{"compound": "Al(CH3)3* on CH3-precovered Rh(211), 7.5 CH3 nm⁻²", "system": "supercell area of 1.07 nm²", "method": "optB88-vdW//rev-vdW-DF2", "remark": "a rough estimate, and no saddle", "E_pen through the adlayer (relative to the gas phase) [eV]": 0.51}
{"compound": "Ir(C2H4)2(acac) on Ir(211) with 7.7 CO nm⁻² preadsorbed", "system": "1.82 nm² cell, acac: acetylacetonate", "method": "optB88-vdW//rev-vdW-DF2", "remark": "a rough estimate, and no saddle; the path's top lies elsewhere", "E_pen through the adlayer (relative to the gas phase) [eV]": 0.17}